Simulation summary

a (001)-oriented TiO2/GeO2 superlattice in the rutile structure (5/1 cation-layer stacking, stress-free) was studied in LDA (remark: not checked against measurements), where its formation energy ΔEf with respect to 0.833 TiO2 + 0.167 GeO2, both in the rutile structure equals 41.1 meV per formula unit.